Formula  System  Method  Remark  Result
gas-phase abstraction Co(EtCp)2 + CH3 → Co(cyclo[C(CH2CH2)CHCHCHCH])(EtCp) + CH4  -  PBE0-D3(BJ)//ωB97X-D3(BJ)  the same calculation in ωB97M-V missed its lab check on transition metals' reaction enthalpies; a species has a lower, rearranged form  ΔH_rxn at 298 K -19.1 kJ/mol
gas-phase ligand-exchange reaction Rh(hfac)(CO)2 + AlH(CH3)2 → RhH(CO)2 + Al(hfac)(CH3)2  hfac: hexafluoroacetylacetonate  r²SCAN-D4//ωB97X-D3(BJ)  not checked against measurements  ΔH_rxn at 298 K -81.9 kJ/mol
vapor-phase SiHCl insertion into a bond of WOCl4 producing WO(SiHCl2)Cl3  -  CCSD(T)//ωB97X-D3(BJ)  the same calculation in ωB97M-V missed its lab check on transition metals' reaction enthalpies  ΔH_rxn at 298 K -215.6 kJ/mol
the gas-phase protolysis PtCl2(CO)2 + (CH3)2NNH2 → Pt(CH3N(CH3)NH)Cl(CO)2 + HCl  -  PBE0-D3(BJ)//ωB97X-D3(BJ)  the same calculation in ωB97M-V missed its lab check on transition metals' reaction enthalpies  ΔH_rxn at 298 K 48.4 kJ/mol
the gas-phase ligand exchange CuI + Al(CH3)2Cl → CuCl + Al(CH3)2I  -  ωB97M-V//ωB97X-D3(BJ)  not checked against measurements  ΔH_rxn at 298 K 55.6 kJ/mol; ΔG of reaction at 100 °C and 1 bar 55.5 kJ/mol; ΔG of reaction at 200 °C and 1 bar 55.6 kJ/mol; ΔG of reaction at 300 °C and 1 bar 55.7 kJ/mol; ΔG of reaction at 400 °C and 1 bar 55.7 kJ/mol
gas-phase ligand exchange Ni(dmap)2 + AlH3 → NiH(dmap) + AlH2(dmap)  dmap: 1-dimethylamino-2-propoxide  r²SCAN-D4//ωB97X-D3(BJ)  not checked against measurements  ΔH_rxn at 298 K -54.3 kJ/mol
protonolysis reaction Hf(CH3O)4(g) + HBr(g) → Hf(CH3O)3Br(g) + CH3OH(g)  -  r²SCAN-D4//ωB97X-D3(BJ)  the same calculation in ωB97M-V missed its lab check on transition metals' reaction enthalpies  ΔH_rxn at 298 K -39.0 kJ/mol
gas-phase reaction Mo(CO)5 + Si(OH)3(Si(OH)3) → Mo(Si(OH)3)2(CO)5  second reactant: a molecular model of an oxygen vacancy, which is an Si-Si bond; surface modeled: silica  PW6B95-D3(BJ)//ωB97X-D3(BJ)  not checked against measurements  ΔH_rxn at 298 K -89.6 kJ/mol
the gas-phase protolysis AlH(CH3)Cl + HCl → AlHCl2 + CH4  -  PW6B95-D3(BJ)//ωB97X-D3(BJ)  -  ΔH_rxn at 298 K -156.1 kJ/mol
gas-phase AlH(CH3)2 + HN(CH3)2 ⟶ AlH(N(CH3)2)(CH3) + CH4  -  PW6B95-D3(BJ)//ωB97X-D3(BJ)  -  ΔH_rxn at 298 K -103.6 kJ/mol
protonolysis reaction Zr(NH2)2F2(g) + NH3(g) → Zr(NH2)3F(g) + HF(g)  -  PBE0-D3(BJ)//ωB97X-D3(BJ)  the same calculation in ωB97M-V missed its lab check on transition metals' reaction enthalpies  ΔH_rxn at 298 K 113.5 kJ/mol
the gas-phase ligand exchange SiF(CH3)3 + Al(CH3)3 → Si(CH3)4 + Al(CH3)2F  -  r²SCAN-D4//ωB97X-D3(BJ)  not checked against measurements  ΔH_rxn at 298 K -43.3 kJ/mol
metathesis reaction MoH(O)2Br + BH3 → MoH2(O)2 + BH2Br in the gas phase  -  ωB97M-V//ωB97X-D3(BJ)  not checked against measurements  ΔH_rxn at 298 K 60.6 kJ/mol; ΔG of reaction at 100 °C and 1 bar 58.2 kJ/mol; ΔG of reaction at 200 °C and 1 bar 57.7 kJ/mol; ΔG of reaction at 300 °C and 1 bar 57.2 kJ/mol; ΔG of reaction at 400 °C and 1 bar 56.7 kJ/mol
the gas-phase silylation RuCl4 + Si2Cl6 → Ru(SiCl3)Cl3 + SiCl4  -  PBE0-D3(BJ)//ωB97X-D3(BJ)  not checked against measurements; a ground state's spin is unsure  ΔH_rxn at 298 K -131.5 kJ/mol
protonolysis reaction AlF2I(g) + HI(g) → AlFI2(g) + HF(g)  -  r²SCAN-D4//ωB97X-D3(BJ)  -  ΔH_rxn at 298 K 38.8 kJ/mol
the gas-phase protolysis Al(CH3CH(CH3)O)(CH3)F + HF → Al(CH3CH(CH3)O)F2 + CH4  -  CCSD(T)//ωB97X-D3(BJ)  -  ΔH_rxn at 298 K -170.2 kJ/mol
the gas-phase ligand exchange Zr(N(CH3)2)4 + SiH2Cl2 → Zr(N(CH3)2)3Cl + SiH2ClN(CH3)2  -  PBE0-D3(BJ)//ωB97X-D3(BJ)  not checked against measurements  ΔH_rxn at 298 K -98.2 kJ/mol
gas-phase abstraction Ni(Me-amd)2 + H → Ni(CH3NC(CH2)NCH3)(Me-amd) + H2  Me-amd: N,N'-dimethylacetamidinate  r²SCAN-D4//ωB97X-D3(BJ)  the same calculation in ωB97M-V missed its lab check on transition metals' reaction enthalpies  ΔH_rxn at 298 K -56.8 kJ/mol
gas-phase oxidative addition Ru(Me-amd)2(CO) + HI → RuH(Me-amd)2I(CO)  Me-amd: N,N'-dimethylacetamidinate  PBE0-D3(BJ)//ωB97X-D3(BJ)  the same calculation in ωB97M-V missed its lab check on transition metals' reaction enthalpies; the path may end in a higher isomer of the product  ΔH_rxn at 298 K -90.4 kJ/mol
the gas-phase protolysis Hf(NH2)Cl3 + NH3 → Hf(NH2)2Cl2 + HCl  -  PW6B95-D3(BJ)//ωB97X-D3(BJ)  the same calculation in ωB97M-V missed its lab check on transition metals' reaction enthalpies  ΔH_rxn at 298 K 86.5 kJ/mol
the gas-phase ligand exchange SiH(CH3)3 + GeH4 → SiH2(CH3)2 + GeH3CH3  -  CCSD(T)//ωB97X-D3(BJ)  not checked against measurements  ΔH_rxn at 298 K 14.6 kJ/mol
gas-phase protolysis Co(EtCp)2 + CH3OH → Co(CH3O)(EtCp) + EtCpH  EtCpH: 1-ethylcyclopentadiene  PBE0-D3(BJ)//ωB97X-D3(BJ)  the same calculation in ωB97M-V missed its lab check on transition metals' reaction enthalpies  ΔH_rxn at 298 K 92.1 kJ/mol
protonolysis reaction Ta(NH2)2Cl3(g) + NH3(g) → Ta(NH2)3Cl2(g) + HCl(g)  -  CCSD(T)//ωB97X-D3(BJ)  the same calculation in ωB97M-V missed its lab check on transition metals' reaction enthalpies  ΔH_rxn at 298 K 53.6 kJ/mol
gas-phase proton-transfer ligand exchange between MoO2F2 and (CH3)3CNH2 forming MoO2((CH3)3CNH)F + HF  -  r²SCAN-D4//ωB97X-D3(BJ)  the same calculation in ωB97M-V missed its lab check on transition metals' reaction enthalpies  ΔH_rxn at 298 K 25.0 kJ/mol